formula  symmetry  system  theory  relative weight of four-phonon processes in the scattering of heat-conducting phonons at 300 K (r2SCAN+U Boltzmann transport) [%]  mean free path at which the normalized cumulative κ_ph reaches 0.5 at 300 K in r²SCAN+U BTE calculations [nm]
oxovanadium(IV) sulfate  P4, #75  temperature: 300  r2SCAN+U+rVV10  8.0  41.1
NiGe₂SiO₇  P1, #1  temperature: 300  r2SCAN+U  3.3  56.8